Crystal  Symmetry  System  Functional  Remark  Result
tungsten cobalt boride W2CoB2  Immm  single-crystalline, (100) top surface, I ∥ [010], specularity parameter p = 0 at all surfaces  r2SCAN + a Boltzmann size-effect model  not checked against measurements; its bulk resistivity comes from a calculation that missed its lab check  295 K resistivity of a square nanowire, 5 nm × 5 nm cross-section 27.1 μΩ cm; 295 K resistivity of a square nanowire, 10 nm × 10 nm cross-section 20.0 μΩ cm; 295 K resistivity of a square nanowire, 20 nm × 20 nm cross-section 16.5 μΩ cm
the reaction OOH* → OH* + O* on Cu(111)  -  -  optB88-vdW//rev-vdW-DF2  not checked against measurements  reaction energy relative to isolated adsorbed species, without coadsorbate interactions -2.58 eV
the gas-phase dissociation CF3OCHF2 → CHF2O + CF3  -  parent molecule: difluoromethyl trifluoromethyl ether  ωB97M-V//ωB97X-D3(BJ)  not checked against measurements  bond cleavage energy at 0 K 4.47 eV
gas-phase reaction TiCl4 + H2 → TiHCl3 + HCl  -  -  CCSD(T)//PBE0-D3(BJ)  not checked against measurements  reaction enthalpy change, ΔH_rxn (298 K) 162.2 kJ mol⁻¹
gas-phase oxidative addition Ru(CH3)Cp(CO) + SiH2Cl2 → Ru(SiH2Cl)(CH3)CpCl(CO)  -  -  transition-state theory with Eckart tunneling on ωB97M-V//ωB97X-D3(BJ)  this method missed its lab check on rates; part of the path wasn't followed, so the barrier may be higher; overstated, as the saddle lies below the reactants; may be far slower at low pressure; the pair may be trapped as a complex  log10(k∞/k_coll) at 100 °C -1.2; log10(k∞/k_coll) at 200 °C -2.4; log10(k∞/k_coll) at 300 °C -3.1; log10(k∞/k_coll) at 400 °C -3.6
InGaZnO4 in a low-density amorphous state at 5.24 g/cm³  -  O atom (bonded to 1 In, 1 Ga and 2 Zn at 1.88 to 2.29 Å), quenched structure 8, no defects  r2SCAN with semicore states  such values missed their lab check; a learned potential made the glass; the sign means little, as η is near 1  ¹⁷O quadrupole coupling constant (C_Q) -1.72 MHz
Ni adatom on Ni/Si-terminated fluorite NiSi2(110)  -  ideal, unreconstructed surface  RPBE  the same calculation in r2SCAN missed its lab check on pure metals' adatoms; which defect holds an off-stoichiometry is unsure; this ideal face wouldn't be stable in equilibrium  E_f + Em, diffusion ∥ [-110], stoichiometric, 300 °C 2.08 eV
clean NiSi(010) (Pnma setting, b the shortest axis)  -  surface Ni atom (bonded to 4 Si, and to C and Ga of the adsorbate; 0.5 Å above the adsorbate-free surface's top heavy atom) beside intact adsorbed GaMe3, adsorbed at a surface density of 0.89 × 10¹⁴ per cm²  r2SCAN+rVV10  the thin slab distorts; the surface is metastable, as it has a lower form; at best metastable, as a reacted form is lower  length of the shortest nickel–silicon bond 2.31 angstrom; distance from Ni to its farthest bonded Si neighbor 2.40 angstrom; interatomic distance of the Ni-C bond (substrate to adsorbate) 2.10 angstrom; interatomic distance of the Ni-Ga bond (substrate to adsorbate) 2.50 angstrom
amorphous In-Ga-Zn oxide (In:Ga:Zn = 2:2:1)  -  O atom (of a hydroxyl; neighbours Ga at 1.86 Å (which has 4 O), Ga at 1.92 Å (6 O); H at 0.996 Å; 1.0 Å from the defect) at interstitial H (charge +1; as a hydroxyl; nearest metals Ga at 2.3 Å, Ga at 2.4 Å, Ga at 2.6 Å, Zn at 2.7 Å and In at 2.7 Å)  r2SCAN meta-GGA  such values missed their lab check; a learned potential made the glass  ¹⁷O quadrupole coupling constant (C_Q) 5.71 MHz; electric field gradient asymmetry parameter 0.65
interstitial H in the near-interface region of the Al2O3/Al0.25Ga0.75N(0001) system  -  1.4 Å into the amorphous Al2O3 from interface 1, the Ga face, (0001), of Al0.25Ga0.75N against Al2O3, bonded to 1 H at charge +1, bonded to 1 Al + 1 Ga at charge -1  r2SCAN meta-GGA  one site in one model; the defect moves or rebonds away from this site; its depth differs with its charge; the same calculation in HSE06 missed its lab check  thermodynamic charge transition level ε(+1/-1) referenced to the Al0.25Ga0.75N valence band maximum 2.31 eV
amorphous Al2O3 between Ru(0001) electrodes  -  O atom (bonded to 1 Al at 1.72 Å and 1 Ru at 1.95 Å with an angle of 116°; 1.9 Å into the amorphous Al2O3 from the electrode's outer plane) in a stack  PBEsol ΔSCF on r2SCAN geometries  atoms' shifts narrowly missed their lab check; one small model of the interface; the stack has a lower, rebuilt form; the shift's zero is unsure by a few tenths of an eV  O 1s core-level shift with respect to the mean binding energy in a-Al2O3 3–5.5 Å from the metal -2.00 eV; initial-state part of the O 1s XPS chemical shift, measured from the mean peak position 3–5.5 Å away from the metal in the amorphous Al2O3 -0.21 eV; O 1s final-state shift vs. the mean BE in a-Al2O3 at 3–5.5 Å from the metal -1.79 eV
Si(111) covered with adsorbed hydrogen  -  reaction SiCl4(g) + H* → SiCl3* + HCl(g) (exchange with a surface group; the two bonds swap partners) at a surface Si atom, lateral cell size 1.15 nm²  r2SCAN+rVV10  its k-points omit Γ, so the gap may be too wide  E_LUMO of the reacted slab vs. vacuum (any gas-phase product removed) -4.06 eV
reaction Pd(OAc)2(g) + e⁻ → Pd(OAc)⁺(g) + OAc(g) + 2e⁻  -  -  PBE0-D3(BJ)//ωB97X-D3(BJ)  not checked against measurements  thermochemical onset at 0 K 11.85 eV
monoclinic HfO2  -  C_O-C_O, ground-state configuration in each charge state  HSE06 hybrid DFT  not checked against measurements  formation energy relative to the unstrained crystal at -1.5% hydrostatic volume strain, defect charge 0 147 meV; formation energy relative to the unstrained crystal at +1.5% hydrostatic volume strain, defect charge 0 -161 meV; change in defect formation energy at -2% biaxial strain in the (001) plane for charge state 0 50 meV; change in defect formation energy at +2% biaxial strain in the (001) plane for charge state 0 -115 meV; ΔEf (q = 0) at -1% strain under uniaxial stress along [100] -25 meV; ΔEf (q = 0) at +1% strain under uniaxial stress along [100] 22 meV
reaction 1/2 Ni2Si(s) + SiH2I2(g) → NiSi(s) + 1/2 SiI4(g) + H2(g)  -  -  RPBE//rev-vdW-DF2  not checked against measurements  reaction energy (electronic) -0.09 eV; ΔG_rxn (200 °C, each gas at 1 bar) -0.26 eV; ΔG_rxn (300 °C, each gas at 1 bar) -0.29 eV; ΔG_rxn (400 °C, each gas at 1 bar) -0.32 eV
amorphous Si3N4 with 4.3 NH2 and 4.3 NH per nm²  -  surface N atom (bonded to 2 H and Si, and to Zr of the adsorbate; donating 2 H bonds to N; 0.8 Å below the adsorbate-free surface's top heavy atom) beside intact adsorbed ZrCp(NMe2)3, coverage 0.86 per nm²  HSE06 ΔSCF on r2SCAN+rVV10 geometries  its lab check passed, but had no case like this; one small patch, and a learned potential made the glass; the surface is metastable, as it has a lower form; partly dissociated, with a bond stretched by over 18%; a bond of the surface opens  N 1s XPS binding energy referred to the vacuum level of the surface before adsorption and calibrated to a single measured peak 402.77 eV; N 1s chemical shift referenced to the substrate's own N 1s line 1.70 eV
Al  Fm-3m  Mo_Al-O_i pair, separated by 4.31 Å, 1 host atom adjacent to both, 4 Al around O, 108-site supercell  r2SCAN meta-GGA  not checked against measurements; may not be converged with the k-mesh  binding energy Eb (positive values indicate an attractive interaction) 0.051 eV
cyclo[CH(CH2CH3)CH2CH2CH2CH2] adsorbed on Al-terminated RuAl(100)  -  -  rev-vdW-DF2  this method missed its lab check  E_ads (negative if bound) -0.57 eV; formation energy relative to CH4(g) and H2(g) 4.07 eV
grain boundary diffusion of C in bcc Mo along the Σ5(310)[001] symmetric tilt boundary  -  -  r2SCAN meta-GGA  this method missed its lab check  segregation energy from the energetically most favorable site in bulk molybdenum (negative if exothermic) -2.31 eV
amorphous-phase Si2N2O  -  reaction Si-O + NH3 → Si-NH2 + H-O of one molecule with one Si-O bond, for one representative 1.64 Å Si–O bond, attacked Si coordinated by 1 O and 3 N, leaving O by 2 Si, Si–O–Si angle 114°  rev-vdW-DF2 on r2SCAN+rVV10 geometries  barely checked against measurements; a learned potential made the glass; other bonds change too; probably about 0.2 eV too low, to judge by coupled cluster on molecules; includes the molecule's move from another atom, where it may react more easily; the attacked bond doesn't fully break  E_act with respect to the molecule's most favorable state next to the bond 2.36 eV
Ge-H bond cleavage in GeH2(SiH3)-H (a cluster model of SiGe) by F⁻ in aqueous solution  -  3 more waters included explicitly, 1 mol dm⁻³ etchant, proceeds directly with no adduct  DLPNO-CCSD(T)/CBS//B3LYP-D4 plus ωB97M-V/SMD solvation  this method missed its lab check; the change with temperature is unreliable; ωB97M-V's barriers for Ge and SiGe are far above those from measured etch rates  lg(k/s⁻¹) per bond from Eyring theory at 80 °C and c(etchant) = 1 mol/L -17.4
the aqueous cleavage of the Si-H bond of Si(SiH3)(PH2)(OH)-H (a cluster model of silicon with phosphorus) by HF2⁻  -  3 further explicit waters, etchant at 1 mol/L, associative path  LC-ωPBE-D3(BJ)/SMD//B3LYP-D4  this method missed its lab check  overall free-energy barrier ΔG‡ (25 °C, largest climb from the reactants or any earlier minimum) 65.1 kJ mol⁻¹; lg(k/s⁻¹) per bond from Eyring theory at 25 °C and c(etchant) = 1 mol/L 1.4
heavily Sb-doped 4H-SiC (P6_3mc) with 6.25% substitution on the C sublattice (3.0×10²¹ cm⁻³)  -  ordered array of neutral impurities on hexagonal (h) sites, 4 nearest-neighbor Si, pure host's r2SCAN lattice, local symmetry 3m, spin-orbit coupling neglected  r2SCAN meta-GGA  not checked against measurements; another form is close in energy, and other methods may prefer it; the valence band edge is ill-defined  computed mean energy of the lowest minority-spin impurity band in the gap (above the valence band edge) 0.23 eV; computed bottom of the lowest minority-spin impurity band in the gap (above the valence band edge) -0.22 eV; computed top of the lowest minority-spin impurity band in the gap (above the valence band edge) 1.37 eV; electron occupation of the lowest spin-down (minority) impurity band in the gap 100 %; share on Sb of the lowest minority-spin impurity band in the gap 36 %; weight of the lowest minority-spin in-gap impurity band on the atoms neighboring Sb 16 %
dissociative attachment process e + SbCl2(SH) → Cl + SbCl(SH)⁻ in the gas phase  -  -  ωB97M-V//ωB97X-D3(BJ)  not checked against measurements  thermochemical onset at 0 K 1.43 eV